Simulation summary

PBE run on TeSe5 (P1) (remark: doubtful) finished: unit-cell edge length a = 4.460 Å
r2SCAN run on ordered PtGe0.5Si0.5 (Pmc21) finished: unit-cell edge length a = 3.660 Å, cell length b = 6.062 Å, c = 5.693 Å
PBE run on tantalum pentoxide (Cmmm), P atom occupying an O lattice site (P_O) (site 3 of 3), 20% P finished: unit-cell edge length a = 3.865 Å, cell length b = 15.29 Å, c = 3.892 Å, average bond length at the dopant site (2 nearest neighbors) = 2.447 Å, relative change in volume per atom = 16.28 %
PBE run on Al3NPAs (P3m1) finished: unit-cell edge length a = 3.725 Å, c = 17.93 Å
PBEsol run on ordered ScIn0.5Al0.5O3 (R3) finished: unit-cell edge length a = 5.227 Å, c = 13.96 Å
PBEsol run on Pd3CaO4 (Pm-3n), N atom occupying an O lattice site (N_O), 1 in 16 finished: unit-cell edge length a = 5.726 Å, average bond length at the dopant site (3 nearest neighbors) = 1.958 Å, relative change in volume per atom = -0.131 %
PBE run on tin disulfide (I41/amd), Cl atom occupying a S lattice site (Cl_S), 1 in 16 finished: unit-cell edge length a = 7.487 Å, average bond length at the dopant site (3 nearest neighbors) = 2.811 Å, relative change in volume per atom = 1.091 %
PBEsol run on Ca3GeO (Imma), P substituting for Ge, 1 in 6 finished: unit-cell edge length a = 6.583 Å, cell length b = 9.334 Å, c = 6.612 Å, average bond length at the dopant site (12 nearest neighbors) = 3.314 Å, relative change in volume per atom = -0.878 %
PBE run on ordered Sc0.625In0.375N (Cm) finished: unit-cell edge length a = 14.15 Å, cell length b = 3.257 Å, c = 10.75 Å
PBEsol run on YRh3B (R-3m) finished: unit-cell edge length a = 5.869 Å, c = 7.185 Å
PBE run on γ-Si3N4 (Fd-3m), Al substituting for Si (4-fold site), 1 in 12 finished: unit-cell edge length a = 7.831 Å, average bond length at the dopant site (4 nearest neighbors) = 1.873 Å, relative change in volume per atom = 1.667 %
PBE run on AlBN2 (Cm) finished: unit-cell edge length a = 5.705 Å, cell length b = 2.723 Å, c = 4.849 Å, ρ = 2.987 g/cc, ⟨dNN⟩ = 1.593 Å, lattice angle β of the conventional cell = 103.7 degrees